r2SCAN+D3(BJ) run on Mo2ReS4Se2 (space group Cm, No. 8), freestanding sheet, 1 layer finished: ΔHf = -0.65 eV per atom
r2SCAN+D3(BJ) run on ZrSe2I2 (space group C2/m, No. 12), freestanding sheet, 2 layers finished: valence band maximum below the vacuum level = 5.98 eV